[r2SCAN+rVV10] ferroelectric Pca2_1 Hf0.5Zr0.5O2(001) film sandwiched between Ti-terminated TiN(111) electrodes under short-circuit conditions, 8 cation planes thick, ordered alloy, rock-salt TiN strained to fit the film, abrupt single-domain model, polarization counted from cubic fluorite, with Ru in place of the metal of the electrode's first plane at its top interface, polarized away from the top interface, at the interface that the polarization points away from (remark: not checked against measurements; the film became distorted at an interface; the film reconstructed here): number of contacts per unit area between film Hf and electrode Ru atoms = 10.1 per nm², shortest Hf(film)–Ru(electrode) distance = 2.80 Å, average Hf–Ru contact length (Hf in the film, Ru in the electrode) = 3.26 Å